{"formula": "tetragonal LiTlI2", "sg": "P4/mmm", "xc": "DFT (LDA)", "hole mass (harmonic mean over directions) [m_e]": 0.462}
{"formula": "rhombohedral ordered Mg0.2Zn0.8O", "sg": "R3m", "case": "+1.5% (0001) biaxial strain", "xc": "rigid-ion Morse (force field)", "volume [Å³/atom]": 12}
{"formula": "NaBaZrBiO6", "sg": "F-43m", "xc": "HSE06@PBE", "calculated smallest direct gap [eV]": 2.801}
{"formula": "PbSe", "case": "2D sheet, fixed SnSe cell", "xc": "PW91", "remark": "doubtful: a control may not isolate what it is meant to, or may not be quite as described; without LO-TO splitting", "highest zone-center phonon [cm-1]": 162}
{"formula": "tetragonal Al2FeRu", "sg": "P4/mmm", "xc": "DFT-PBEsol", "remark": "doubtful", "magnetic moment [μB/atom]": 0.2}
{"formula": "FeSi-type RuSi", "case": "+1.2% (001) biaxial strain", "xc": "SevenNet-0 (machine-learned potential)", "volume [Å³/atom]": 13}
{"formula": "orthorhombic Se", "sg": "Pbam", "xc": "DFT-PBE", "density [g/cm³]": 5.108, "mean distance to the nearest neighbour [Å]": 2.374, "lattice constant a [Å]": 4.428, "lattice constant b [Å]": 8.281, "lattice constant c [Å]": 2.801, "mean distance from the Se site to its 6 nearest neighbours [Å]": 2.969, "measured": "Se (phase not stated): density = 4.79 g/cm³ (at STP)"}
{"formula": "orthorhombic ZnCa2F6", "sg": "Immm", "xc": "SevenNet-0 (machine-learned potential)", "lowest optical phonon at the zone centre (negative if imaginary) [cm⁻¹]": -47.20}